Calculations on P on O's site in monoclinic HfO2 (P21/c) (on the O site with 3 Hf neighbours at a mean 2.08 Å, net spin 0 μB at charge +5 and 1 μB at charge +4, in a metastable form at charge +4) with DD-r²SCAN (remark: it has rearranged away from the named sites; one charge is never the lowest (negative U)) yield a ΔQ in the one-dimensional configuration coordinate diagram (+5/+4) of 4.79 amu^½ Å and a maximum ionic displacement between the +5 and +4 charge states of 0.43 angstrom.